Simulation summary

r2SCAN on HSE06 geometries predicts that N_i in ordered Hf0.5Zr0.5O2 [Pc] (polar o-phase, (001) planes stacked Hf/Zr/Hf/Zr, q = 0, spin state S = 1/2, local symmetry ~C1) has a sum of Hf atomic spin populations of 0.01 electrons, a sum of N atomic spin populations of 0.68 electrons, a sum of O atomic spin populations of 0.31 electrons and a sum of Zr atomic spin populations of 0.00 electrons.
PBEsol on HSE06 geometries gives Mn on Hf's site in monoclinic HfO2 [P21/c] (charge -2, spin 5/2, about C1 symmetry) a sum of Hf atomic spin populations of 0.07 electrons, a sum of Mn atomic spin populations of 4.52 electrons and a sum of O atomic spin populations of 0.41 electrons.